Calculated properties

At the r²SCAN+rVV10 level, the band of the Al-N stretch of NH2 bonded to Al and Hf (2 modes per cell) at the reacting site after the step N-H* + N-Hf(NH2)3* → (N)2Hf(NH2)2* + NH3 (earlier: HfCl4 binds at N-H and loses Cl as HCl, then NH3 replaces the grafted group's Cl with NH2, releasing HCl (three times)) on NH2/H-terminated AlN(10-10) (one NH2 on each surface Al, one H on each surface N) (A_cell = 0.9 nm²) (remark: the product may have lower forms) shows a harmonic wavenumber of the band's lowest mode of 627 cm-1 and a harmonic wavenumber of the band's highest mode of 661 cm-1.
According to rev-vdW-DF2, an ordered monolayer of the thiol C12H10S (R-SH → RS* + H*, R = biphenyl-4-yl, H* on a surface anion) on bare GaN(10-10) surface (surface density 3.04 molecules per nm², 1 in each cell) (remark: this kind of calculation missed its lab check; such changes were mostly too negative) has a change in work function on coating (the step in the vacuum level, with no band bending) of -0.71 eV.
At the DD-PBE0 on HSE06 geometries level, a substitutional Zn dopant complexed with the Cr interstitial (Zn_Si–Cr_i) in diamond cubic Si (Fd-3m, no. 227) (charge -1, spin 5/2, about C3v symmetry, nucleus: Zn with 4 Si at 2.28 to 2.45 Å and 1 Cr at 2.48 Å, part of the defect, 2.48 Å from the atom with the most spin) (remark: the isotropic part lacks core polarization) shows an isotropic ⁶⁷Zn hyperfine coupling a of -1.24 MHz and an axial ⁶⁷Zn hyperfine coupling b (A∥ = a + 2b) of -0.10 MHz.
According to RPBE//rev-vdW-DF2, the reaction 2 Mo((CH3)3CN)2(N(CH3)2)2(g) + 12 (CH3)3CNH2(g) → Mo2N(s) + 24 CH3CH2CH3(g) + 19/2 N2(g) (remark: this method missed its lab check, putting depositions too far uphill) has an electronic reaction energy of -11.78 eV, a reaction free energy with each gas at 1 bar (200 °C) of -27.71 eV, a reaction free energy with each gas at 1 bar (300 °C) of -30.69 eV and a reaction free energy with each gas at 1 bar (400 °C) of -33.62 eV.
According to PBEsol on HSE06 geometries, Ta at the Zr position (TaZr) in monoclinic ZrO2 (P21/c, no. 14) (charge 0, spin 1/2, about C1 symmetry, nucleus: Zr with 7 O at 2.06 to 2.27 Å, 3.47 Å from the atom with the most spin) (remark: hardly checked against measurements for such a metal; the isotropic part is numerically unsure by about 3 MHz; the isotropic part lacks core polarization) has an isotropic ⁹¹Zr hyperfine coupling a of -6.23 MHz.
At the DD-r²SCAN level, a C interstitial complexed with a C interstitial (C_i–C_i) in 4H-SiC (μ_tot(q = +2) = 0 μB, μ_tot(q = +1) = 1 μB) shows a transition level above valence band (+2/+1) of 0.44 eV and a transition level below conduction band (+2/+1) of 3.06 eV.
At the PW6B95-D3(BJ)//ωB97X-D3(BJ) level, the vapor-phase ligand metathesis of W(CH3)6 with AlCl3 giving W(CH3)5Cl and Al(CH3)Cl2 (remark: not checked against measurements) shows a reaction enthalpy at 298 K of -20.2 kJ/mol.
According to harmonic transition-state theory on optB88-vdW//rev-vdW-DF2, the reaction Co(tmeda)Cl2* + H* → Co(tmeda)Cl* + HCl* on Co/Si-terminated CoSi2(110) (tmeda: tetramethylethylenediamine) (remark: the same calculation in rev-vdW-DF2 missed its lab check on barriers; the path's real top is probably higher; probably too high; only an estimate, as no saddle converged) has a log10 of the forward rate constant in s⁻¹ (200 °C, per site at unit coverages) of 6.1, a log10 of the forward rate constant in s⁻¹ (300 °C, per site at unit coverages) of 7.8, a log10 of the forward rate constant in s⁻¹ (400 °C, per site at unit coverages) of 9.1 and a log10 of the backward rate constant in s⁻¹ (300 °C, per site at unit coverages) of 10.5.
At the RPBE level, a substitutional Bi dopant complexed with a substitutional S dopant (BiGe–SGe) in diamond-cubic Ge (Fd-3m, no. 227) (at the measured lattice, charge +1, C3v symmetry, atom: the defect's S, with 3 Ge as neighbours) shows a single-atom (Einstein) wavenumber (stiffest axis, with all other atoms held, 64-site cell, one k-point) of 257 cm-1.
According to r²SCAN ΔSCF on r²SCAN+rVV10 geometries, a surface O atom (bonded to 5 Al; 2.1 Å below the adsorbate-free surface's top heavy atom; one of 3 alike) beside reacted SiMe2Cl2 (split into C2H6ClSi (on O) and Cl (on Al)) on clean α-Al2O3(0001) (0.73 nm⁻² coverage) (remark: its lab check passed, but had no case like this; other products may be lower) has a core-level O 1s binding energy (from the vacuum level of the adsorbate-free surface, calibrated to one measured line) of 535.88 eV, a core-level O 1s binding-energy shift (relative to the substrate's own line) of 0.54 eV, an initial-state part of the O 1s shift (relative to the substrate's own line) of 0.60 eV and a final-state (screening) part of the O 1s shift (relative to the substrate's own line) of -0.06 eV.
According to HSE06-D3(BJ), the band of the Hf-S stretch of SH bonded to Hf (mixed with the torsion of SH bonded to Hf; one mode per cell) at the reacting site after the step O-HfBr3* + H2S → O-HfBr2(SH)* + HBr (earlier: HfBr4 binds at O-H and loses Br as HBr) on α-cristobalite SiO2(101) with 4.9 single silanols per nm² (1.6 nm² cell) (remark: not checked against measurements; the product may have lower forms; less sure, as it couples to atoms that were held) has an infrared intensity (per cell, field normal to the surface) of 0.0 km/mol.
At the ωB97M-V with measured sublimation enthalpies level, the reaction Ir(CH2CHCH2)3(g) + 3 HCHO(g) → Ir(s) + 3 CH2CCH2(g) + 3 CO(g) + 9/2 H2(g) (remark: this method missed its lab check) shows a reaction enthalpy at 298 K of 3.29 eV.
According to RPBE//r²SCAN+rVV10, the removal of one surface atom as Ag(g) on initially bare Ag(111), after adsorbing 13.9 N per nm² (0.86 nm² cell) (remark: not checked against measurements; a rebuilt layer, which a real surface needn't reach; an upper bound; the slab may be too thin) has a removal energy (at the easiest site found, with any ligands taken from the surface) of 2.53 eV.
At the r²SCAN+rVV10 level, HfS2 (P-3m1, no. 164) (1T, shear along [-1100] on (0001), with the other stress components fully relaxed) (remark: the indices depend on the axes' setting, which may be turned 180° about c from the usual one) shows a strain normal to the plane (at 1.4% shear strain) of 0.0 %, a strain normal to the plane (at 3.5% shear strain) of 0.3 %, a strain normal to the plane (at 7% shear strain) of 1.1 %, a strain normal to the plane (at 10.5% shear strain) of 2.3 %, a strain normal to the plane (at 12.2% shear strain) of 3.1 % and a strain normal to the plane (at 14% shear strain) of 3.9 %.
According to r²SCAN, a Ga atom (bonded to 5 O; 3.90 Å from the defect) at an O vacancy holding one H (charge -1; as H on metal; the missing O was bonded to 2 In and 1 Ga; nearest metals Ga at 1.9 Å, In at 2.1 Å, In at 2.3 Å, In at 3.2 Å and Ga at 3.3 Å) in amorphous In-Ga-O with In:Ga = 2:1 (remark: such values missed their lab check; a learned potential made the glass; metals trap two of the electrons, and in HSE06 such forms are almost never as stable as charge +1) has a quadrupole coupling C_Q of ⁷¹Ga of -11.9 MHz and a field-gradient asymmetry η of 0.88.
At the rev-vdW-DF2 level, CHC(O)CHC(O)O(ads) on Rh(100) shows a net Bader charge on the adsorbate of -1.20 e, a work function change on adsorption (one adsorbate per 1.16 nm²) of -0.03 eV and a highest harmonic wavenumber of the adsorbate of 3072 cm-1.
At the PBEsol on r²SCAN geometries level, one impact of a neutral 50 eV Ar atom on hydroxylated monoclinic HfO2(-111), with 2.3 terminal OH, 2.3 bridging OH and 2.3 H2O per nm² (incident along the normal, aimed at a point 0.1 Å from the highest Hf atom, on a line that passes 1.78 Å from O 1.0 Å below the top and 0.10 Å from Hf 2.1 Å below the top, slab at 0 K) (remark: not checked against measurements; the pseudopotentials make the closest collision's repulsion too high; one trajectory, not a mean; too near zero to tell its sign) shows a lasting energy change (of the relaxed slab and whatever left it, at rest, over the untouched slab and the free projectile) of 0.08 eV.
According to GGA-PBEsol, the band of the O-H stretch of OH bonded to In and Zr (mixed with the O-H stretch of OH bonded to Ga; one mode per cell) at the reacting site after the step O-ZrCl3* + H2O → O-ZrCl2(OH)* + HCl (earlier: ZrCl4 binds at O-H and loses Cl as HCl) on amorphous InGaZnO4 with 6.9 OH per nm² (1.2 nm² cell) (remark: not checked against measurements; one small patch, and a learned potential made the glass; other bonds also changed, which the equation doesn't show; the product may have lower forms) has an infrared intensity (per cell, field normal to the surface) of 0.0 km/mol.
According to r²SCAN with HSE06 band edges, Al at the Zn position (AlZn) in zinc-blende ZnS (chemical potentials referenced to the elemental phases) (remark: not checked against measurements) has a formation energy with Fermi level in mid gap of -0.58 eV and a most stable charge with Fermi level in mid gap of 1 e.
According to optB88-vdW//rev-vdW-DF2, Ni(CO)3 adsorbed on silicon-terminated NiSi2(111) after deposition of 15.6 at./nm² of silicon (lateral cell area: 1.15 nm²) (remark: the same calculation in rev-vdW-DF2 missed its lab check on clean surfaces; it binds differently on the clean surface) has a change in adsorption energy from the clean surface (positive if weaker) of 0.11 eV.
At the r²SCAN with a full core hole level, an O atom (of a hydroxyl; neighbours Ga at 1.86 Å (which has 5 O), Ga at 1.94 Å (5 O); H at 0.997 Å; 1.0 Å from the defect) at interstitial H (charge +1; as a hydroxyl; nearest metals Ga at 2.3 Å, Ga at 2.3 Å, Ga at 2.5 Å, Ga at 3.3 Å and Ga at 3.3 Å) in amorphous Ga-Zn oxide (Ga:Zn = 5:1) (1 eV broadening, energy scale calibrated to ZnO's measured peak) (remark: such values missed their lab check; a learned potential made the glass) shows an onset of the O K-edge absorption (where the cross-section reaches 0.25 Mb) of 534.11 eV, a centroid of the O K-edge absorption (over 528 to 548 eV) of 540.07 eV, a peak energy of the O K-edge absorption (1st of 3 peaks) of 536.3 eV, a peak energy of the O K-edge absorption (2nd of 3 peaks) of 540.7 eV and a peak energy of the O K-edge absorption (3rd of 3 peaks) of 546.3 eV.
According to r²SCAN+rVV10, the reaction Al* + F* + H2(g) → AlH* + HF(g) at a top Al atom (originally bonded to 6 F) on α-AlF3(01-12), six-coordinated site (A = 1.92 nm² per surface cell) (remark: not checked against measurements) has a reaction energy of the ligand's uptake of 1.97 eV.
According to r²SCAN+rVV10, the reaction SH* → S* + H* (decomposition of an adsorbed fragment; the group's H moves to a surface Si atom that is two bonds from its site) at the two atoms of one dimer (Si-SH and Si-H) on otherwise uncovered Si0.5Ge0.5(001)-2×1, commensurate with the silicon lattice at −2.0% strain (lateral cell area of 2.36 nm²) (remark: one random arrangement of the alloy; the reference surface relaxed to a lower form) has a zero-point correction to the activation barrier of -0.08 eV and a zero-point correction to the reaction energy of -0.01 eV.
According to HSE06 on r²SCAN+rVV10 geometries, Ga-doped, O-deficient tetragonal Hf0.75Zr0.25O2 (P42/nmc) with Ga on 12.5% of cation sites and compensating vacancies on 3.12% of O sites (fully relaxed, single Hf21Zr7Ga4O62 SQS) (remark: the same calculation in r2SCAN+rVV10 missed its lab check; the tetragonal cell is distorted, and is tetragonal only on average) has an energy relative to the polar Pca21 phase of -27.2 meV per formula unit.